Task: estimate the PBE result for BAl5N6 [R3].
Answer: E_form -1.25 eV/atom